DFT results

| Crystal | Symmetry | System | Functional | Remark | Result |
|---|---|---|---|---|---|
| orthorhombic Al9WNbTa | No. 42 | neutral Ta on the Al site (next to 8 Al, 1 Nb, 1 Ta and 2 W), 36-atom cell | DFT-HSE06 | - | D(E) averaged from about 0.4 eV below to about 0.4 eV above EF 0.206 states/eV per atom |
| B4 magnesium selenide | - | substitutional Rh impurity at the Mg site, 1 in 24 | AM05 | doubtful: it includes the strain energy of another functional's geometry | ΔE_sub 4.2 eV |
| rhombohedral Ni2PtTe3S3 | No. 146 | - | r²SCAN+rVV10 | - | D(E) averaged from about 0.4 eV below to about 0.4 eV above EF 0.410 states/eV per atom |
| Mg5ZnO6 | P-4m2 | (110) surface, 4.0 Å film | HSEsol | - | calculated Eg 2.6 eV |
| CrRh2 | P63/mmc | - | DFT-PBEsol | - | formation energy per atom -0.1 eV/atom |
| monoclinic VW3S7Se | No. 6 | - | PBEsol+DMFT | - | maximum dynamically screened moment of a d shell in the paramagnetic state 0.280 μB; maximum instantaneous local moment of a d shell 1.800 μB |
| monoclinic MnCoS3 | No. 11 | - | DFT-r2SCAN | doubtful | formation energy per atom -0.7 eV/atom |
| monoclinic Sr2H3B5O11 | No. 5 | - | DFT-HSE06 | - | calculated maximum gap around the Fermi energy 7.323 eV; calculated electronic gap between occupied and empty levels 7.323 eV |
| monoclinic Sn3ZnMgPb3S8 | No. 8 | - | DFT-r2SCAN | doubtful: it includes the strain energy of another functional's geometry | formation energy per atom -0.7 eV/atom |
| trigonal Ta2CN(11-20) slab | No. 156 | 9.7 Å film | DFT-r2SCAN | - | surface energy σ 1.6 J/m² |
| monoclinic Ta2AlLaO8 | No. 8 | substitutional F impurity at the O site (site 4 of 8), 12.5% F | DFT-r2SCAN | - | lattice parameter b 3.900 Å; length of lattice vector c 5.650 Å; average nearest-neighbor distance at the doped site 1.989 Å; volume change per atom -0.140 % |
| Ga2Al5P7 | Imm2 | - | DFT-r2SCAN | - | cell length a 3.871 Å; lattice parameter b 27.08 Å; length of lattice vector c 5.469 Å |
| orthorhombic Zn2Ir3Y3Mg | No. 38 | - | DFT-r2SCAN | - | formation energy per atom -0.7 eV/atom |
| cubic In3ZnCo8Mn4 | No. 221 | - | DFT-PBEsol | - | ρ 9.286 g/cm3; average nearest-neighbor distance 2.469 Å; cell length a 5.818 Å; average distance from Zn to its 8 nearest neighbors 2.418 Å; average distance from In to its 8 nearest neighbors 2.554 Å |
| trigonal AlSrSiH(11-20) slab | No. 156 | 16.8 Å film | DFT (LDA) | doubtful: it includes the strain energy of another functional's geometry | surface energy σ 1.1 J/m² |
| germanium(IV) oxide | - | film, in (001) orientation,, about 10 Å thick, with S for the outermost O | DFT-HSE06 | - | valence band maximum below the vacuum level 8.0 eV |
| tetragonal LaGe2TaO8 | No. 82 | substitutional Al impurity at the Ge site (site 1 of 2), 1 in 4 | r²SCAN+rVV10 | - | ΔE_sub -1.3 eV |
| TiPtGa | P63/mmc | (11-20) surface, 6.5 Å film | DFT-r2SCAN | - | surface energy σ 2.0 J/m² |
| tetragonal V2InYO8(100) slab | No. 119 | 10.5 Å film | DFT-PBEsol | - | valence band maximum below the vacuum level 7.4 eV |
| rhombohedral PtRu(10-11) slab | No. 166 | 9.3 Å film | DFT-r2SCAN | - | D(E) averaged from about 0.2 eV below to about 0.2 eV above EF 1.070 states/eV per atom |
| FrScSe2 | P63/mmc | (11-20) surface, 4.0 Å film | N12-SX | - | valence band maximum below the vacuum level 5.1 eV |
| Pd2NiZn | P4/mmm | neutral Pd vacancy, 32-atom cell | DFT-PBEsol | - | average outward breathing displacement of the defect's nearest neighbours -0.120 Å; maximum atomic displacement in the host lattice 0.128 Å |
| monoclinic NbTe2Se | No. 6 | - | TM | - | D(E) averaged from about 0.4 eV below to about 0.4 eV above EF 0.481 states/eV per atom |
| Zn2Cu2Au2Pd | - | film, in (001) orientation,, about 12 Å thick (on the ordered crystal's own axes) | DFT-r2SCAN | - | WF 4.6 eV |
| monoclinic HgPb3SnSe5 | No. 8 | - | DFT-PBEsol | doubtful: the cells may differ in a second way, such as a distortion that only some of them made, so their differences needn't come from the stated change | atomic volume 27 Å³ per atom |
| rhombohedral Sc2SeS(11-20) slab | No. 160 | 10.9 Å film | PET-OMat-S (machine-learned potential) | - | surface energy σ 1.0 J/m² |
| tetragonal Bi2O2BrI | No. 99 | - | r²SCAN+D3(BJ) | - | formation energy per atom -1.3 eV/atom |
| gamma-molybdenum monocarbide | No. 187 | substitutional Sb impurity at the Mo site, 1 in 18 | DFT-r2SCAN | - | D(E) averaged from about 0.4 eV below to about 0.4 eV above EF 0.263 states/eV per atom |
| La3ScZn4 | P4/mmm | (110) surface, 4.9 Å film | DFT-HSE06 | - | D(E) averaged from about 0.2 eV below to about 0.2 eV above EF 0.748 states/eV per atom |
| tetragonal CoNb2(101) slab | No. 140 | 7.7 Å film | DFT-r2SCAN | - | surface energy σ 2.7 J/m² |
| Li2CaGe | Fm-3m | (110) surface, 13.9 Å film | DFT-PBEsol | - | D(E) averaged from about 0.2 eV below to about 0.2 eV above EF 0.144 states/eV per atom |
| cubic RhYSb | No. 216 | substitutional Sc impurity at the Y site, 1 in 8 | PET-MAD-S 1.6 (machine-learned potential) | - | ΔE_sub 0.1 eV |